HSE (33% exact exchange) defect energies in mass action gives GaAs grown at 900 °C (anion share 0.56) with Be at a doping level of 10^20.1 cm⁻³ (remark: in holes, at the solubility limit) a log₁₀(doping limit/cm⁻³) of 20.18.
HSE (25% exact exchange in Si, 33% in Ge) defect energies in mass action predicts that Ge, doped with 10^20.08 cm⁻³ Ga, grown at 800 °C (remark: in holes, at the solubility limit) has a log₁₀(doping limit/cm⁻³) of 20.64.
VASP (PBEsol with hybrid band edges) predicts that a 4H-SiC crystal grown at 2200 °C (anion share 1) with Al incorporated at 10^20.5 cm⁻³ (remark: in holes, at the solubility limit) has a log₁₀(doping limit/cm⁻³) of 18.02.
VASP (PBEsol with hybrid band edges) predicts that ZnTe grown at 1000 °C (anion share 1) with Ag at a doping level of 10^20.5 cm⁻³ (remark: in holes, at the solubility limit) has a log₁₀(doping limit/cm⁻³) of 19.47.